Simulation summary

Formula	Symmetry	Case	Functional	Remark	Result
Ruddlesden-Popper form of Ca3Zr2O7	-	(001) film at +2% biaxial strain, space group Cmc21	r2SCAN+rVV10	not checked against measurements	Zr effective coordination number 5.9; Δr_max(Zr) from the ideal site 0.15 Å; Δr_max(O) from the ideal site 0.70 Å
SiH2 adsorbed on the Mo(110) surface	-	-	RPBE//rev-vdW-DF2	the same calculation in rev-vdW-DF2 missed its lab check	reaction energy of formation from gaseous SiH4 and gaseous H2 -1.41 eV
p(2×2) asymmetric-dimer reconstruction of clean Si(100)	-	C atom (in CH3; bonded to 3 H, and to Si of the surface) of reacted AlMeCl2 (split into AlCl2 (on Si) and CH3 (on Si)), adsorbed at an areal density of 0.85/nm²	r2SCAN+rVV10	other products may be lower	bond length d(C-H) 1.09 Å; carbon–silicon bond distance to the surface 1.88 Å; height z (z = 0 at the top heavy atom of the adsorbate-free surface) 1.5 Å
gas-phase reaction NHCHCHNH → NHCHCN + H2	-	-	transition-state theory on CCSD(T)//PBE0-D3(BJ) with Lindemann falloff	the same calculation in ωB97M-V missed its lab check on main-group rates	log10 of the first-order rate constant in s⁻¹ at 300 °C under 100 Pa of N2 -23.0
Cl incorporated at one Si lattice site in the uppermost plane of the Si-terminated (111) facet of C54 TiSi2	-	shortest axis a, longest axis c, chlorine relaxes out of the lattice site	rev-vdW-DF2	the clean surface is partly reconstructed	z(Cl) − z(top atoms of clean surface) 0.46 Å; displacement Δr of Cl from its nominal lattice site 1.05 Å; d_min(Cl–Ti) 2.57 Å; d_min(Cl–Si) 3.00 Å; Bader net atomic charge Q(Cl) -0.69 e; maximum displacement of the host atoms 0.22 Å
nickel monoaluminide	Pm-3m	unsupported (111) film with a thickness of 1.07 nm, made, 13 atomic layers, Al-terminated on both sides, T = 300 K, transport along [10-1], projected onto atomic spheres	r²SCAN	-	relative contribution of atomic layer 1 from the top (aluminum) to the ballistic conductance 1.9 %; relative contribution of atomic layer 2 from the top (nickel) to the ballistic conductance 12.3 %; relative contribution of atomic layer 3 from the top (aluminum) to the ballistic conductance 1.7 %; relative contribution of atomic layer 4 from the top (nickel) to the ballistic conductance 15.9 %; relative contribution of atomic layer 5 from the top (aluminum) to the ballistic conductance 1.3 %; relative contribution of atomic layer 6 from the top (nickel) to the ballistic conductance 16.1 %
hydroxylated α-cristobalite SiO2(101) surface with a single-silanol density of 4.9 OH/nm²	-	etch step (*NH)2(*O)SiF + HCl(g) → (*NH)(*O)SiClF···*NH2 (HCl adding across the Si-N back bond; NH in place of two of the site's O neighbours), 1.63 nm² surface cell	HSE06-D3(BJ)//r2SCAN+rVV10	not checked against measurements	E_ads before reaction (negative = bound) -0.39 eV; reaction energy with the separated reactants as the zero of energy -0.05 eV
wurtzite Al0.67Sc0.33N(0001) film sandwiched between two Al(111) electrodes under short-circuit boundary conditions	-	8 cation planes thick, ordered alloy with zigzag chains of the rarer cation, fcc Al strained to fit the film, abrupt single-domain model, with 1/3 N added for each outermost cation at its top interface	RPBE on r2SCAN+rVV10 geometries	not checked against measurements; an electrode reconstructed	change in mean electron barrier of both interfaces on polarization reversal (Pup − P_down) -0.12 eV; net energy change on reversing the polarization from down to up 0.16 J/m2
gaseous Co(CO)	-	name: carbonylcobalt	ωB97M-V//ωB97X-D3(BJ)	spin-contaminated	vertical ionization potential 6.92 eV; first adiabatic ionization energy 6.61 eV
β-Si3N4(0001) termination carrying 6.0 NH2 + 6.0 NH per nm²	-	Si atom (in Cl2HSi; bonded to H and 2 Cl, and to N of the surface) of the adsorbed product of the step N-H* + SiHCl3 → N-SiHCl2* + HCl, adsorbed at an areal density of 0.67/nm²	r2SCAN ΔSCF on r2SCAN+rVV10 geometries	not checked against measurements; the product may have lower forms	Si 2p3/2 core-level shift relative to Si bonded to H and 3 Cl in gas-phase SiHCl3 -2.88 eV; initial-state part of the Si 2p3/2 shift (relative to Si bonded to H and 3 Cl in gaseous SiHCl3) -1.79 eV; final-state (screening) part of the Si 2p3/2 shift (relative to Si bonded to H and 3 Cl in gaseous SiHCl3) -1.09 eV
InGaZnO4 in a low-density amorphous state at 5.24 g/cm³	-	O atom (bonded to 2 Ga and 1 Zn; 2.59 Å from the defect) at an O vacancy holding one H (charge -1; as H on metal; the missing O was bonded to 2 Ga and 1 Zn; nearest metals Ga at 1.7 Å, Ga at 1.8 Å, Zn at 3.1 Å, Zn at 3.3 Å and In at 3.4 Å)	r²SCAN	such values missed their lab check; a learned potential made the glass; metals trap two of the electrons, and in HSE06 such forms are almost never as stable as charge +1	¹⁷O quadrupolar coupling constant C_Q 4.85 MHz; EFG tensor asymmetry 0.34
one V atom on free-standing monolayer 1T-ZrS2 with one S vacancy in the upper face	-	where it lands from above, in a periodic sheet of 47 atoms	r2SCAN+rVV10	the spin state depends on the k-mesh	HOMO energy referenced to vacuum at the atom-bearing face -4.93 eV; lowest unoccupied molecular orbital (LUMO) energy with respect to the vacuum on the atom's side of the sheet -4.77 eV
amorphous In-Zn-O with In:Zn = 1:1	-	In atom (neighbours O at 2.12, 2.12, 2.13 and 2.24 Å; nearest metal Zn at 3.02 Å; 2.12 Å from the defect) with the most spin in its sphere at an O vacancy (charge +1; the missing O was bonded to 4 In; nearest metals In at 2.1 Å, In at 2.3 Å, In at 2.4 Å, In at 2.4 Å and Zn at 3.3 Å)	HSE06 on r2SCAN geometries	a learned potential made the glass; it may ionize in a larger cell; this form is never the stable one in HSE06	spin-up minus spin-down s-electron count in the atomic PAW sphere 0.068 electrons; spin-up minus spin-down p occupancy of the atom's PAW sphere 0.035 electrons; d-orbital spin population in the atom's PAW sphere 0.005 electrons
ionizing electron–molecule collision e + Cu(CO) → CO + Cu⁺ + 2e in the gas phase	-	-	B2GP-PLYP-D3(BJ)//ωB97X-D3(BJ)	not checked against measurements	thermochemical threshold at 0 K 8.28 eV
Ti2AlN	P63/mmc	-	r²SCAN	-	mean net atomic charge of Ti from Bader (QTAIM) analysis 1.36 e; mean net atomic charge of Al from Bader (QTAIM) analysis -0.84 e; mean net atomic charge of N from Bader (QTAIM) analysis -1.88 e
moly disilicide	I4/mmm	unsupported (101) film with a thickness of 0.59 nm, made, atomic layers: 6, termination: Si on Mo (both surfaces), as-cut outer layer spacing: 0.99 Å, adsorbate: H (ordered, top surface), coverage: 7.4 atoms/nm², temperature: 300 K, current direction: [010]	r²SCAN	not checked against measurements	ballistic conductance per unit width for a Fermi level shift of -0.2 eV 3.07 G₀/nm; ballistic conductance per unit width for a Fermi level shift of -0.1 eV 3.13 G₀/nm; ballistic conductance per unit width for a Fermi level shift of +0.1 eV 3.74 G₀/nm; ballistic conductance per unit width for a Fermi level shift of +0.2 eV 3.19 G₀/nm